Task: estimate the HSE06 hybrid DFT result for KIn4(PF6)4Br [I4, no. 79].
Answer: computed band-gap energy 4.98 eV

Q: What does r2SCAN meta-GGA give for the (103) facet of Be2GeSiN4 [I-42m, no. 121]?
A: The γ_surf is 2.91 J/m2.

Q: What does r2SCAN meta-GGA give for BaCaSn6 [P4/mmm]?
A: The E_f is -0.35 eV per atom.

Q: What does r2SCAN meta-GGA give for TaW2GeSi5 [I4mm]?
A: The net magnetization is 0.00 μB per atom.

Q: What does Boltzmann equation in PET-MAD, on a structure that the potential relaxed and DFT didn't give for Sc2Pt2BiSb [P-4m2, no. 115] (temperature: 300, grain: 50)?
A: The MLIP-BTE ⟨κ_lat⟩ at 300 K is 9.98 W/m-K, the κ_L along the highest-κ_L direction (BTE, MLIP, 300 K) is 10.31 W/m-K, the smallest eigenvalue of κ_lat (ML potential, phonon BTE, T = 300 K) is 9.34 W/m-K, the ratio of largest to smallest principal lattice thermal conductivity at 300 K from the phonon Boltzmann equation with a machine-learnt potential is 1.10, the average isotopically pure lattice thermal conductivity at 300 K (BTE, machine-learning potential) is 10.02 W/m-K and the phonon ⟨Γ/ω⟩ at 300 K (MLIP, BTE) is 0.61 %.

Q: What does r2SCAN meta-GGA give for the (20-21) facet of Sc3SiN2 [P63/mmc, no. 194]?
A: The γ_surf is 1.53 J/m2.

Q: What does HSE06 hybrid DFT give for ZnGa2SiN4 [I-42m, no. 121]?
A: The computed minimum direct band gap is 3.92 eV and the computed band gap including spin-orbit coupling is 3.92 eV.

Q: What does r²SCAN with the gap of HSE06, with independent particles give for SrHoNiH5 [P21/c, no. 14]?
A: The film extinction coefficient at 193 nm is 1.00 and the film refractive index at 193 nm is 2.14.